## CdAl4As4Se (space group R3m), (11-20) surface, 4.0 Å film
DFT-PBEsol results
conduction band minimum below the vacuum level: 3.7 eV